{"compound": "Cs2TiI5", "space_group": "I4mm", "method": "HSE06", "theoretical min. direct gap [eV]": 2.66, "theoretical E_gap with SO coupling [eV]": 2.56}
{"compound": "GaC₄N₂H₄I₃", "space_group": "P-1", "method": "HSE06", "theoretical min. direct gap [eV]": 3.32, "theoretical E_gap with SO coupling [eV]": 3.14, "theoretical SOC-corrected minimum direct gap [eV]": 3.15}
{"compound": "potassium holmium neptunium sulfide (K₃Ho₃NpS₈)", "space_group": "R-3m", "method": "HSE06", "remark": "4f levels left out", "theoretical min. direct gap [eV]": 3.13}
{"compound": "Na2Lu(CO3)2F", "space_group": "C2/c", "method": "HSE06", "theoretical min. direct gap [eV]": 6.86, "theoretical E_gap with SO coupling [eV]": 6.81}
{"compound": "strontium thulium indium bromide (SrTmInBr₆)", "space_group": "P-31c", "method": "r2SCAN+rVV10", "remark": "4f levels left out", "theoretical min. direct gap [eV]": 3.53}
{"compound": "barium cadmium oxide (BaCd₂O₃)", "space_group": "Pmmn", "method": "HSE06", "theoretical min. direct gap [eV]": 2.46, "theoretical E_gap with SO coupling [eV]": 1.73}
{"compound": "sodium cerium tin chloride (NaCeSnCl₆)", "space_group": "P-31c", "method": "HSE06", "theoretical min. direct gap [eV]": 4.40}
{"compound": "potassium sulfide (K₂S₅)", "space_group": "P2₁2₁2₁", "method": "HSE06", "theoretical min. direct gap [eV]": 2.75, "theoretical E_gap with SO coupling [eV]": 2.67}
{"compound": "LaPS₄", "space_group": "P2₁/m", "method": "HSE06", "theoretical min. direct gap [eV]": 2.43, "theoretical E_gap with SO coupling [eV]": 2.42}
{"compound": "Pb2(CO3)Cl2", "space_group": "P4/mbm", "method": "HSE06", "theoretical min. direct gap [eV]": 4.33, "theoretical E_gap with SO coupling [eV]": 3.82, "theoretical SOC-corrected minimum direct gap [eV]": 3.83}
{"compound": "C₁₂H₉ClN₄O₃", "space_group": "Cc", "method": "HSE06", "theoretical min. direct gap [eV]": 2.87, "theoretical E_gap with SO coupling [eV]": 2.87}
{"compound": "K2CdBr4", "space_group": "P21", "method": "r2SCAN+rVV10", "theoretical min. direct gap [eV]": 3.80}
{"compound": "indium vanadium oxide (In₂V₂O₇)", "space_group": "Fd-3m", "method": "HSE06", "theoretical min. direct gap [eV]": 2.62}
{"compound": "Mn₂Sb₃O₅I₃", "space_group": "P-1", "method": "HSE06", "theoretical min. direct gap [eV]": 2.81, "theoretical E_gap with SO coupling [eV]": 2.70}
{"compound": "iron phosphide (FeP₄)", "space_group": "C2/c", "method": "r²SCAN", "theoretical min. direct gap [eV]": 1.20, "measured": "FeP4 (monoclinic, P21/c): band gap = 0.32 eV (300 K, thermal gap, twice the resistivity activation energy, resistivity vs temperature)"}
{"compound": "K4(H2P2O7)2·H2O", "space_group": "C2/c", "method": "HSE06", "theoretical min. direct gap [eV]": 7.21, "theoretical E_gap with SO coupling [eV]": 7.12}
{"compound": "calcium gallium nitride (Ca₃Ga₂N₄)", "space_group": "C2/m", "method": "HSE06", "theoretical min. direct gap [eV]": 2.12, "theoretical E_gap with SO coupling [eV]": 2.12}
{"compound": "zinc iron rhodium oxide (ZnFeRhO₄)", "space_group": "Imma", "method": "GW (G₀W₀@r2SCAN)", "theoretical min. direct gap [eV]": 1.93, "theoretical E_gap with SO coupling [eV]": 1.93, "QP renormalization factor Z_VBM": 0.71, "quasiparticle weight at the conduction band minimum": 0.64}
{"compound": "infinite-layer CuBaO₂", "method": "HSE06", "theoretical min. direct gap [eV]": 2.00}
{"compound": "sodium magnesium manganese bromide (NaMgMnBr₅)", "space_group": "C2/c", "method": "HSE06", "theoretical min. direct gap [eV]": 4.70}
{"compound": "AgH₂Cl₄", "space_group": "P-1", "method": "r2SCAN+rVV10", "theoretical min. direct gap [eV]": 0.62}
{"compound": "cerium silver selenide (CeAg₈Se₆)", "space_group": "R-3", "method": "HSE06", "theoretical min. direct gap [eV]": 1.52, "theoretical E_gap with SO coupling [eV]": 1.22, "theoretical SOC-corrected minimum direct gap [eV]": 1.42}
{"compound": "Pr₂(C₂O₄)₃·6H₂O", "space_group": "P2₁/c", "method": "HSE06", "remark": "4f levels left out", "theoretical min. direct gap [eV]": 5.26}
{"compound": "potassium nickel sulfide (K₂Ni₃S₄)", "space_group": "Fmmm", "method": "HSE06", "theoretical min. direct gap [eV]": 2.44, "theoretical E_gap with SO coupling [eV]": 2.15}